First-principles data

compound & symmetry & observed & theory & result \\
\hline
Tl2MoO6 & Pbca & - & DFT (r2SCAN) & net magnetic moment μ 0.0 Bohr magnetons per atom \\
ZrF4 & Cmcm & ZrF4 (C2/c): cohesive energy = 5.85 eV per atom (heats of formation); ZrF4 (monoclinic, C2/c): density = 4.6 g/cm³ (single crystal) & r²SCAN+rVV10 & density 4.17 g/cm3; formation energy ΔEcp relative to the most competing phases 119 meV/atom; cohesive energy 5.87 eV per atom \\
As2Te3 & R3c & As2Te3 (C2/m): band gap = 1.0 eV (298 K) & G0W0 with spin-orbit coupling & calculated bandgap energy 1.5 eV \\
WMoO4 & Pmc21 & - & r²SCAN+U & shear modulus μ 54 GPa; modulus of elasticity 139 GPa \\